Simulation summary

According to TASK, V_O near the a-Al2O3/β-Ga2O3(-201) interface (1.4 Å into the amorphous Al2O3 from interface 1, at a site bonded to 3 Al) (remark: one site in one model; a metastable level in HSE06; a lower structure may be missing; the same calculation in HSE06 missed its lab check) has an E(+2/+1) − EV(β-Ga2O3) of 3.59 eV.
According to HISS, V_O near the a-SiO2/β-Ga2O3(-201) interface (3.0 Å into the β-Ga2O3 from interface 2, at a site bonded to 4 Ga) (remark: one site in one model; a metastable level in HSE06; the same calculation in HSE06 missed its lab check) has an E(+1/0) − EV(β-Ga2O3) of 3.22 eV.